Simulation summary

tetragonal Ba5 Bi2 O1 Te1 (space group P4/mmm), P at the Te position (P<sub>Te</sub>), 1 of 4 replaced by HSE06 -> computed maximum bandgap in the neighbourhood of the Fermi energy 1.152 eV, computed occupied-unoccupied gap 0.000 eV
Ag3GaTe4 (space group I-42m) by SOGGA -> DOS near E<sub>F</sub> (about ±0.4 eV) 0.578 states/eV per atom
cubic Au1 Cr2 Se4 (space group Fd-3m) by r2SCAN -> bulk elastic modulus 80 GPa
tetragonal C1 N4 Ti5 (space group I4/mmm) by r2SCAN+rVV10 -> atomic volume 9.5 Å^3/atom
triclinic ordered MgPbSe<sub>1.5</sub>Te<sub>0.5</sub> (space group P1), neutral Mg vacancy (V<sub>Mg</sub>) (next to 5 Se and 1 Te), vs. pure elements, 32 atoms/cell by PBEsol -> formation enthalpy 2.80 eV
NbMoS3Se, Br substituting for Se in a sheet, 1 in 6 by r2SCAN (remark: doubtful) -> WF 5.77 eV
ScAg8Zn2, (110) film, about 8 Å thick (on the ordered crystal's own axes) by r2SCAN -> DOS near E<sub>F</sub> (about ±0.2 eV) 0.423 states/eV per atom
monoclinic Al1 In1 S3 (space group C2/m), freestanding sheet, 1 monolayer by HISS+SOC -> VBM depth below vacuum 8.12 eV
TiIrSi (space group P31m), neutral Si vacancy (next to 6 Ir and 3 Ti), 27-atom cell by r2SCAN (remark: doubtful: the average over energy may be far from the value at the Fermi level itself, and can even change the other way) -> DOS near E<sub>F</sub> (about ±0.4 eV) 0.576 states/eV per atom
orthorhombic ordered Sn<sub>0.5</sub>Si<sub>0.5</sub>O<sub>2</sub> (space group Cmmm), Br at the O position (Br<sub>O</sub>) (3-fold site), 1 of 16 replaced by MACE-MPA-0+D3(BJ) (machine-learned potential) -> energy of substitution 5.34 eV
wolframite-type MgMoO4 (space group P2/c), Sc substituting for Mg, 1 in 4 by mBJ -> net μ<sub>spin</sub> per cell 1 μB, highest spin magnetic moment among all atomic sites 0.605 μB
hexagonal ordered Sn<sub>0.5</sub>Si<sub>0.25</sub>Ge<sub>0.25</sub> (space group P6<sub>3</sub>mc) by AM05 (remark: doubtful: it includes the strain energy of another functional's geometry) -> alloy formation enthalpy from the P63/mmc parent compounds SnGe and SnSi 6.183 meV per atom
orthorhombic In1 Sn1 (001) surface (space group Pmmn), 13.4 Å thick layer by r2SCAN+SOC (remark: doubtful) -> WF 4.14 eV
Y4SnC2Bi (space group P-6m2), (11-20) surface, 9.0 Å film by PBEsol -> DOS near E<sub>F</sub> (about ±0.2 eV) 0.380 states/eV per atom
monoclinic As2 K1 (010) surface (space group C2/m), 10.9 Å thick layer by HSE06 -> computed smallest direct gap 0.654 eV
monoclinic ordered Sn<sub>0.3</sub>Ge<sub>0.1</sub>Si<sub>0.6</sub> (space group Cm), neutral Ge antisite on the Si site (Ge<sub>Si</sub>) (site 1 of 6), vs. pure elements, 30 atoms/cell by SevenNet-l3i5 (machine-learned potential) -> formation enthalpy -0.33 eV